{"formula": "hydroxylated α-cristobalite SiO2(101) (single silanols, 4.9 OH/nm²)", "case": "band of the Hf-O stretch of OH bonded to Hf (one mode per cell) at the reacting site after the step Hf-O-H* + AlMe3 → Hf-O-AlMe2* + CH4 (earlier: HfCl4 binds at O-H and loses Cl as HCl, then H2O replaces the grafted group's Cl with OH, releasing HCl (three times)), cell area 1.6 nm²", "xc": "GGA-PBEsol", "remark": "not checked against measurements; the product may have lower forms; less sure, as it couples to atoms that were held; rough, from few k-points", "infrared band strength per cell, summed over the two in-plane axes [km/mol]": 46}
{"formula": "amorphous InGaZnO4 with 6.9 OH/nm²", "case": "band of the bend of OH bonded to Ga and In (the 2nd highest in wavenumber of 3 such; one mode per cell) at the reacting site before the step O-H* + O-AlMe2* → (O)2AlMe* + CH4 (earlier: AlMe3 monomer binds at O-H and loses Me as CH4), cell area 1.2 nm²", "xc": "rev-vdW-DF2", "remark": "not checked against measurements; one small patch, and a learned potential made the glass", "infrared intensity per cell for polarization perpendicular to the surface [km/mol]": 21}
{"formula": "uncovered (110) face of molybdenum", "case": "band of the Ti-Cl stretch of Cl bonded to Mo and Ti (one mode per cell) at the reacting site after the step TiCl3* → TiCl2* + Cl* (earlier: TiCl4 dissociates at its bond to Cl), cell area 1.1 nm²", "xc": "GGA-PBEsol", "remark": "not checked against measurements; the product may have lower forms", "infrared intensity per cell for polarization perpendicular to the surface [km/mol]": 1.8}
{"formula": "pristine AlN(10-10)", "case": "band of the C-H stretch of CH3 bonded to N (the 2nd highest in wavenumber of 6 such; 2 modes per cell) at the reacting site after the step Hf(NMe2)4 → Hf(NMe2)3* + NMe2*, cell area 0.9 nm²", "xc": "GGA-PBEsol", "remark": "not checked against measurements; the product may have lower forms; rough, from few k-points", "infrared band strength per cell, summed over the two in-plane axes [km/mol]": 19}
{"formula": "bare Ru(0001)", "case": "band of the symmetric C-H stretch of CH3 bonded to O (one mode per cell) at the reacting site before the step OMe* → H2C=O* + H* (earlier: OMe is adsorbed alone), 1.0 nm² cell", "xc": "r2SCAN+rVV10", "remark": "not checked against measurements", "infrared intensity per cell for polarization perpendicular to the surface [km/mol]": 22}
{"formula": "hydroxylated monoclinic HfO2(-111) slab carrying 2.3 bridging and 2.3 terminal OH groups per square nanometer", "case": "band of the Hf-O stretch of OH bonded to two Hf (the lower in wavenumber of 2 such; one mode per cell) at the reacting site before the step O-HfCl3* + H2O → O-HfCl2(OH)* + HCl (earlier: HfCl4 binds at O-H and loses Cl as HCl), cell area 1.3 nm²", "xc": "r2SCAN+rVV10", "remark": "not checked against measurements; less sure, as it couples to atoms that were held", "infrared intensity per cell for polarization perpendicular to the surface [km/mol]": 4.2}
{"formula": "hydroxylated α-Al2O3(0001), with 15.3 bridging OH per nm²", "case": "band of the rock of CH3 bonded to Si (the 2nd highest in wavenumber of 3 such; 2 modes per cell) at the reacting site before the step O-SiMe3* + ZnEt2 → O-ZnEt* + SiMe3Et (earlier: SiMe3(NMe2) binds at O-H and loses NMe2 as HNMe2), 1.4 nm² cell", "xc": "r2SCAN+rVV10", "remark": "not checked against measurements", "infrared intensity per cell for polarization perpendicular to the surface [km/mol]": 1.0}
{"formula": "β-Si3N4(0001) covered with NH2 (6.0 nm⁻²) and NH (6.0 nm⁻²)", "case": "band of the bend of NH bonded to two Si (mixed with the torsion of NH2 bonded to Si; the lower in wavenumber of 2 such; one mode per cell) at the reacting site before the step N-H* + N-HfCl3* → (N)2HfCl2* + HCl (earlier: HfCl4 binds at N-H and loses Cl as HCl), cell area 1.5 nm²", "xc": "GGA-PBEsol", "remark": "not checked against measurements", "infrared intensity per cell for polarization perpendicular to the surface [km/mol]": 0.0}
{"formula": "otherwise hydrogen-terminated Si(110) surface", "case": "band of the antisymmetric stretch of H bonded to B and Ge (one mode per cell) at the reacting site after the step B2H6(g) → BH3* + BH3(g) (at two bonded surface atoms (bare Ge and bare Ge)), cell area 1.3 nm²", "xc": "GGA-PBEsol", "remark": "not checked against measurements; the product may have lower forms; rough, from few k-points", "infrared band strength per cell, summed over the two in-plane axes [km/mol]": 180}
{"formula": "Si0.5Ge0.5(100), with OH on each dimer's Si and H on its Ge, on alternate sides of the row", "case": "band of the bend of GeH bonded to Ge and two Si (the lower in wavenumber of 2 such; one mode per cell) at the reacting site after the step O-H* + MoO2Cl2 → O-MoO2Cl* + HCl, 1.2 nm² cell", "xc": "r2SCAN+rVV10", "remark": "not checked against measurements; one random arrangement of the alloy; the product may have lower forms", "infrared intensity per cell for polarization perpendicular to the surface [km/mol]": 0.0}
{"formula": "Si0.75Ge0.25(001)-2×1 (clean)", "case": "band of the antisymmetric deformation of SiH3 bonded to Si (2 modes per cell) at the reacting site after the step SiH4(g) → SiH3* + H* (at the two atoms of one dimer (bare Si and bare Si)), cell area 2.4 nm²", "xc": "GGA-PBEsol", "remark": "not checked against measurements; the product may have lower forms", "infrared intensity per cell for polarization perpendicular to the surface [km/mol]": 2.8}
{"formula": "Ge(100)-(2×1) surface made up of H–Ge–Ge–SH dimers with all SH groups on one side of the row", "case": "band of the skeletal bend at Hf bonded to three N and S (mixed with the skeletal bend at N bonded to two C and Hf; torsion of CH3 bonded to N; one mode per cell) at the reacting site after the step S-H* + Hf(NMe2)4 → S-Hf(NMe2)3* + HNMe2, cell area 1.3 nm²", "xc": "r2SCAN+rVV10", "remark": "not checked against measurements; the product may have lower forms", "infrared intensity per cell for polarization perpendicular to the surface [km/mol]": 17}